DFT results

1. Nb4AlC2 in Cmcm, Sn substituting for Al, 1 in 4: r²SCAN+SOC mean density of states in a window of roughly ±0.4 eV centred on EF 0.418 states/eV per atom
2. Ca3IrIn3Ge2 in P31m, No. 157: BEEF-vdW mean density of states in a window of roughly ±0.4 eV centred on EF 0.532 states/eV per atom
3. NbW3S3Se5 in Pm, No. 6, V(S)^0 center (site 3 of 3), 24 atoms/cell: optB88-vdW mean density of states in a window of roughly ±0.4 eV centred on EF 0.315 states/eV per atom
4. Au2Zn2In in I4/mmm, No. 139, Zn(In)^0 center, 25 atoms/cell: TM mean density of states in a window of roughly ±0.4 eV centred on EF 0.335 states/eV per atom